With r²SCAN, we obtain for Ta4Mo3Fe (space group Pmmm, #47) a magnetic moment of 0.00 μB per atom.
With r²SCAN, we obtain for Mn2CoRh (space group Imm2, #44) a magnetic moment of 0.00 μB per atom.
Calculations on Ca4FeGa3O10 (space group P21/c, #14) with r2SCAN+U yield a magnetic moment of 0.00 μB per atom.
Calculations on TiCoIn (space group Cmcm, #63) with r²SCAN yield a magnetic moment of 0.00 μB per atom.
Calculations on ordered V3Sn0.5Ge0.5 (space group Amm2, #38) with r²SCAN yield a magnetic moment of 0.25 μB per atom.
With r2SCAN+U, we obtain for TiNbF6 (space group I4/mmm, #139) a magnetic moment of 0.38 μB per atom.
Calculations on B2 GdAu with r²SCAN yield a magnetic moment of 0.00 μB per atom.
Calculations on PuIr4B4 (space group P42/n, #86) with r²SCAN yield a magnetic moment of 0.00 μB per atom.
Calculations on Mg14ZrAl (space group P-6m2) with r²SCAN yield a magnetic moment of 0.02 μB per atom.
With r²SCAN, we obtain for Nb2Mn5AlB2 (space group P4/mbm, #127) a magnetic moment of 0.75 μB per atom.
Calculations on Ba2InUS6 (space group P21/c) with r2SCAN+rVV10 yield a magnetic moment of 0.00 μB per atom.
With r2SCAN+U, we obtain for CeCu3Mn4O12 (space group Im-3) a magnetic moment of 0.55 μB per atom.
With r²SCAN, we obtain for MoPt6Cu (space group P4/mmm, #123) a magnetic moment of 0.00 μB per atom.
With r²SCAN, we obtain for VMn2Ir (space group Fm-3m, #225) a magnetic moment of 1.05 μB per atom.
With r²SCAN, we obtain for Zr6FeRh5 (space group Cmmm, #65) a magnetic moment of 0.00 μB per atom.
With r²SCAN, we obtain for Eu3GdAl8 (space group R3m, #160) a magnetic moment of 0.00 μB per atom.
Calculations on ordered Rb0.5Li0.5GdS2 (space group Cmcm, #63) with r²SCAN yield a magnetic moment of 0.00 μB per atom.
Calculations on Zr2Co2Zn (space group Immm) with r²SCAN yield a magnetic moment of 0.00 μB per atom.
Calculations on LaMnPt2 (space group R-3m) with r²SCAN yield a magnetic moment of 0.00 μB per atom.
With r2SCAN+rVV10, we obtain for RuCl2F5 (space group P-1, #2) a magnetic moment of 0.00 μB per atom.
With r²SCAN, we obtain for K4LiRh3O8 (space group R-3m, #166) a magnetic moment of 0.00 μB per atom.
With r²SCAN, we obtain for AgSeF6 (space group P312) a magnetic moment of 0.00 μB per atom.
With r²SCAN, we obtain for ordered Ba0.8125Sr0.1875 (space group Amm2, #38) a magnetic moment of 0.03 μB per atom.
Calculations on Ti2MoCo (space group Fm-3m, #225) with r²SCAN yield a magnetic moment of 0.04 μB per atom.